Simulation summary

Crystal & Space group & Case & Functional & Remark & WF [eV] \\
\hline
tetragonal Sc2Au3Ag (110) & P4mm, #99 & 7.4 Å thick film & HSEsol & - & 4.21 \\
AlBAs2 & P-4m2 & (100) surface, 5.5 Å film & LDA & doubtful & 5.20 \\
Co4PdNi & P-6m2 & (11-20) surface, 3.8 Å film & BEEF-vdW & - & 4.75 \\
hexagonal Sr3RhN3 (0001) & P6_3/m, #176 & 13.1 Å thick film & r²SCAN+SOC & - & 2.84 \\
In4GeS3 & Pmmn & (100) surface, 13.9 Å film & PBEsol & - & 3.99 \\
monoclinic CaAg3Ga3 (010) & P2_1/m, #11 & 4.4 Å thick film & HSE12s & - & 3.94 \\
InSbSe3 & - & Pb_In in a sheet, 1/4 substitution & r2SCAN & doubtful & 5.46 \\
NiCu3 & - & (001) film, t_film ≈ 13 Å, surface ∥ parent {10-10}_hex & HSEsol & - & 4.67 \\
tetragonal TiNi4Cu3 (100) & I4/mmm, #139 & 7.3 Å thick film & HSE06 & - & 4.34 \\
Pt3Te8 & R-3 & (0001) surface, 10.8 Å film & LDA & - & 4.89 \\
orthorhombic Ge5Si3C2 (010) & Imm2, #44 & 7.3 Å thick film & r2SCAN & - & 4.75 \\
orthorhombic MgHf2In3 (100) & Cmmm, #65 & 6.2 Å thick film & HSE06 & - & 4.10 \\
hexagonal Hf4AuC2P (11-20) & P-6m2, #187 & 5.0 Å thick film & HSE06 & - & 3.73 \\
inverse Heusler Mn2CoGa (110) & F-43m, #216 & 8.0 Å thick film & HSE06 & doubtful & 4.55 \\
Ag2Cu7 & P-31m & (11-20) surface, 6.8 Å film & HSE06 & - & 4.31 \\
CoAu3Cu2Sn6 & C2/m & (100) surface, 6.5 Å film & r2SCAN & - & 4.66 \\
Fe5CoNi4 & - & (110) film, t_film ≈ 8 Å, surface ∥ parent {310}_tet, Pd replacing the outermost Fe & r2SCAN & - & 4.29 \\
tetragonal Fe5Co3 (100) & I4/mmm, #139 & 7.9 Å thick film & HSE06 & - & 4.69 \\
PtSbSe & Pmn21 & (110) surface, 9.6 Å film & HSE06 & - & 4.77 \\
rhombohedral Ti3MoC4 (11-20) & R-3m, #166 & 4.6 Å thick film & HSEsol & - & 4.27 \\
tetragonal Ni5Ga2Si (100) & I4/mmm, #139 & 3.6 Å thick film & r2SCAN & - & 4.65 \\
cubic RuSn (110) & Pm-3m, #221 & 13.6 Å thick film & r²SCAN+SOC & - & 4.64 \\
SrAgCu & P-6m2 & (11-20) surface, 8.9 Å film & r2SCAN & doubtful & 3.19 \\
TiIrPdCu & F-43m & (110) surface, 10.7 Å film & HSE06 & - & 4.52 \\